At the r2SCAN shifted to the HSE06 gap level, K2HoWO4(PO4) [Ibca, orthorhombic] shows a refractive index at long wavelengths of 1.70, an electronic permittivity of 2.87, a refractive index at 589 nm of 1.72, a birefringence at long wavelengths of 0.031, a birefringence at 589 nm of 0.033 and a Abbe number of 51. According to r2SCAN shifted to the HSE06 gap, K2TlCd2F7 [I4/mmm] has a refractive index at long wavelengths of 1.56, an electronic permittivity of 2.43, a refractive index at 589 nm of 1.58, a birefringence at long wavelengths of 0.001, a birefringence at 589 nm of 0.001 and a Abbe number of 49.